Simulation summary

With DFT (PBEsol), we obtain for a single Cu adatom on a pseudomorphic Co overlayer two atomic layers thick on Cu(100) (remark: the added element's arrangement is assumed) an energy change on exchange with a surface atom of 0.381 eV.

With PBEsol on HSE06 geometries, we obtain for a H interstitial defect in baddeleyite (zirconia) (charge 0, spin 1/2, about C1 symmetry, nucleus: Zr with 7 O at 2.13 to 2.26 Å and 1 H at 2.36 Å, with the most spin) (remark: not checked against measurements; this charge is never the stable one) a ⁹¹Zr quadrupole coupling constant C$_Q$ of -11.5 MHz.

Calculations on the gas-phase reaction Si(CH3)2(N(CH3)2)2 + cyclo[NHSiH2NHSiH2] → Si(CH3)2(N(CH3)2)(cyclo[NSiH2NHSiH2]) + HN(CH3)2 (second reactant: a molecular model of a silazane ring of two Si; surface modeled: silicon nitride) with transition-state theory with Eckart tunneling on PW6B95-D3(BJ)//ωB97X-D3(BJ) (remark: not checked against measurements; a structure keeps a stray imaginary mode) yield a log10(k$_∞$/cm³ molecule⁻¹ s⁻¹) at 100 °C of -32.1, a log10(k$_∞$/cm³ molecule⁻¹ s⁻¹) at 200 °C of -28.7, a log10(k$_∞$/cm³ molecule⁻¹ s⁻¹) at 300 °C of -26.5 and a log10(k$_∞$/cm³ molecule⁻¹ s⁻¹) at 400 °C of -24.9.

Calculations on the etch step (*Si)SiBr3 + HBr(g) → *SiH + SiBr4(g) (HBr breaking the last Si-Si back bond; once the site has reacted with 2 HBr) on Si(100)-(2×1):H with one H per dimer atom (1.18 nm² surface cell) with r2SCAN+rVV10 (remark: may include the relief of strain in an etched pit) yield a change in supercell dipole along the outward surface normal, from the pre-reaction surface to the post-reaction surface free of gaseous products of 0.18 e Å.

Calculations on e + InI → In+ + I- + e (ion-pair production, gas phase) with ωB97M-V//ωB97X-D3(BJ) (remark: not checked against measurements) yield a thermochemical reaction threshold ΔE(0 K) of 5.95 eV.

Calculations on gaseous HfCl4(NHMe2)⁻ (doublet, anion of: tetrachloro(dimethylamine)hafnium) with ωB97X-D3(BJ) yield a net Hirshfeld charge on the Hf atom of 0.33 e, a minimum Hirshfeld charge on a single Cl atom of -0.36 e, a maximum Hirshfeld partial charge among the Cl atoms of -0.32 e, a Hirshfeld charge on the dimethylamine ligand of 0.04 e, a Hirshfeld spin on Hf of 0.79 and a minimum stockholder (Hirshfeld) spin population at an individual Cl atom of 0.02.

With rev-vdW-DF2, we obtain for the reaction AlF* + H* → Al* + HF* on Al/Ir-terminated IrAl(110) (remark: this method puts whole depositions too far uphill) a reaction energy E$_{rxn}$, non-interacting separate adsorbates of 2.59 eV.

With HSE06-D3(BJ)//r2SCAN+rVV10, we obtain for the etch step *In + *PH2 + HF(g) → *In-F + PH3(g) (HF turning PH2 into PH3; once the site has reacted with 1 HF) on InP(100)-(2×2), ending in P dimers with one H each (1.39 nm² surface cell) (remark: not checked against measurements; a spin crossing wasn't calculated; the product is barely a minimum) an E$_a$,rev (from the adsorbed products) of -0.01 eV.

With PBE0-D3(BJ)//ωB97X-D3(BJ), we obtain for e + MoSCl$_3$ → S + MoCl$_3$+ + 2e (dissociative ionization, gas phase) (remark: not checked against measurements) a thermochemical reaction threshold ΔE(0 K) of 12.93 eV.

With transition-state theory on ωB97M-V//r2SCAN+rVV10, we obtain for Mo(CO)6 adsorbed on a full inhibitor layer of benzotriazole (bound by benzotriazole + NH2* → C6H4N3* + NH3; 3.4 per nm²) on NH$_2$/NH-terminated amorphous Si$_3$N$_4$ (4.3 NH$_2$/nm², 4.3 NH/nm²) (1.16 nm² supercell, gas pressure 10 Pa) (remark: not checked against measurements; one patch of a glass that a learned potential made; the slab has a lower form; with estimated vibrations) a log10 θ$_{eq}$ of the intact molecule at 250 °C, neglecting reactions of -6.6.

Calculations on vacancy-assisted W migration in cubic titanium carbide (Fm$\bar{3}$m, no. 225) (substitutional on the Ti site, paired with a Ti vacancy, chemical potentials limited by the elemental phases or spontaneous vacancy formation, competing compounds neglected) with r2SCAN meta-GGA (remark: this method missed its lab check; a lower, disordered structure isn't counted; a lower path may be missing; diffusion in real samples may be far faster) yield an activation energy for diffusion including vacancy formation in the titanium-rich limit of 10.73 eV and an activation energy for diffusion including vacancy formation in the carbon-rich limit of 9.93 eV.

Calculations on an O atom (bonded to 3 In; to 4 In without the defect; 1.78 Å from the defect) at an O vacancy (charge +2; the missing O was bonded to 4 In; nearest metals In at 2.1 Å, In at 2.2 Å, In at 2.9 Å, In at 3.0 Å and In at 3.9 Å) in In$_2$O$_3$ in the amorphous phase with r2SCAN meta-GGA (remark: not checked against measurements; a learned potential made the glass; without the cell's charged background, about 0.2 eV higher per unit of positive charge; with the core hole its sign may differ) yield an initial-state O 1s core-level binding energy shift relative to the O average in the defect-free film of 0.27 eV and a defect-induced initial-state shift in the O 1s binding energy of the same atom of 0.37 eV.

With r2SCAN meta-GGA, we obtain for the fcc Ir(111)/bcc Ta(110)/fcc Ir(111) sandwich with 4 atomic layers of Ta (layers named in order from the bottom, domain matching 6:5:6 in surface cells, strain within 0.9%, close-packed rows offset in azimuth by 19° then 19° relative to the preceding layer, one lead twinned relative to the other) (remark: an idealized interface) an interfacial separation between Ta and the overlying Ir of 2.30 angstrom and a min. Ta-Ir bond distance (Ta to top Ir) of 2.51 angstrom.

Calculations on regular indium-oxygen bond near the interface of amorphous Al$_2$O$_3$ on amorphous InGaZnO$_4$ (3.3 Å into the amorphous InGaZnO4 from interface 2, total charge 0, reaction: In-O + NH3 → In-NH2 + H-O) with r2SCAN + harmonic transition-state theory (remark: one path at one site in one model; only H's modes are counted; no tunnelling; not checked against measurements) yield a hydrogen/deuterium rate ratio of the forward reaction at 125 °C of 1.7, a hydrogen/deuterium rate ratio of the forward reaction at 400 °C of 1.5, a ratio of reverse rate constants for H and D, k$_r$(H)/k$_r$(D), at 125 °C of 1.2 and a ratio of reverse rate constants for H and D, k$_r$(H)/k$_r$(D), at 400 °C of 1.2.

With DD-r2SCAN, we obtain for N-site Si in w-aluminum nitride (total spin moment of 2 μB in the +3 charge state and 3 μB in the +2 charge state) (remark: one charge is never the lowest (negative U); the spin is unsure; one vibration describes it poorly; such barriers missed their lab check, and real ones can be far lower) a nonradiative electron capture barrier in the Marcus approximation, charge state +3 before capture of 0.97 eV, an E$_b$,p (classical, CC diagram, q = +2 before capture) of 0.05 eV and a non-radiative hole-capture barrier by Marcus theory, starting from charge state +2 of 0.00 eV.

With ωB97X-D3(BJ), we obtain for gaseous GeMe3(NHMe)⁺ (doublet, cation of: trimethyl(methylamino)germane) a ZPE of 4.452 eV.

Calculations on an O atom (bonded to 2 Ga and 1 Zn; 3.71 Å from the defect) at interstitial H (charge +1; as a hydroxyl; nearest metals In at 2.5 Å, Zn at 2.6 Å, In at 2.6 Å, Zn at 2.7 Å and Ga at 2.9 Å) in reduced-density amorphous InGaZnO$_4$ (ρ = 5.53 g cm⁻³) with HSE06 on r2SCAN geometries (remark: such values missed their lab check; a learned potential made the glass; includes a lasting rearrangement of the glass) yield a ¹⁷O NMR quadrupolar coupling parameter C_Q of 4.97 MHz.

Calculations on gaseous BiCl3 with PBE0-D3(BJ) yield a Bi-Cl bond length (central atom to ligand) of 2.422 angstrom, a partial charge on the central Bi from IAO population analysis of 1.15 e and a Bader charge of the central Bi atom of 1.56 e.

With rev-vdW-DF2, we obtain for AlH$_2$(CH$_2$CHCH$_2$) adsorbed on the Al/Rh termination of RhAl(110) (remark: this method missed its lab check) an E$_{ads}$ (negative if bound) of -3.23 eV and an E$_f$ [reference phases: Al(s), CH$_4$(g), H$_2$(g)] of 0.87 eV.

With PBE0-D3(BJ)//ωB97X-D3(BJ), we obtain for the ionizing collision of an electron with a free LaI$_2$ molecule producing LaI + I⁺ + 2e (remark: not checked against measurements; includes a large, rough spin-orbit shift; a ground state's spin is unsure) a thermochemical reaction threshold ΔE(0 K) of 14.18 eV.

With r2SCAN meta-GGA, we obtain for cubic magnesium oxide (Fm$\bar{3}$m, no. 225) (sheared along [1$\bar{1}$0] on (110), cell otherwise free to relax) (remark: this method missed its lab check; in r2SCAN an instability sets in before the peak) an ideal shear strength (ISS) taken as the first peak in true stress of 16.0 GPa and a ratio of ideal shear strength to shear modulus of 0.143.

Calculations on BOC(CH$_3$)(CHC(CH$_3$)(O))_ad → acac_ad + B_ad on ruthenium (10$\bar{1}$5) (acac: acetylacetonate) with rev-vdW-DF2 yield a d(B–O) at the transition state for the bond being cleaved of 1.94 angstrom, a magnitude of the TS imaginary frequency with the slab atoms held fixed of 215 cm^-1, a net charge on the adsorbate at the saddle point (Bader partitioning) of -0.70 e and an E$_{ZPE}$(TS) − E$_{ZPE}$(IS) of -0.05 eV.

With PBEsol on rescaled r2SCAN geometries, we obtain for a free-standing 1.55 nm diameter [110] nanowire of Al3Sc (Pm-3m) (64 atoms per repeat, as Al48Sc16, 300 K, current along the wire) (remark: not checked against measurements) a conductance in the ballistic limit of 7.09 G₀, a ballistic conductance per unit area of 0.293 ×10¹⁵ S/m², a ballistic conductance per unit area normalised by its bulk value of 0.508 and a (σ/τ)/(σ/τ)_bulk at equal constant τ of 0.203.

With DFT (PBEsol), we obtain for 4H hexagonal silver (remark: not checked against measurements) a Fermi surface area (both spin channels included) of 36.0 Å⁻², a ⟨v$_F$⟩ of 14.0 ×10⁵ m/s and a DOS at E$_F$ of 0.271 states/(eV atom).